formula; symmetry; system; theory; remark; energy relative to the Pmc21 order with 25% unlike pairs [meV/atom]
Ti2Co2SiGe; Pmc21; Pmc21 order with 67% unlike pairs; HSE; doubtful: it includes the strain energy of another functional's geometry; -1.498